Calculated properties

formula, theory, calculated density [g/cm3], energy relative to the most stable decomposition products [meV/atom], cohesive energy of the solid [eV/atom], total DOS at the Fermi energy [per eV per atom], observed
CdI2-type zirconium ditelluride, r²SCAN, 5.89, -86, 4.48, 0.14, "density 6.38 g/cm³, cohesive energy 4.58 eV per atom (heats of formation)"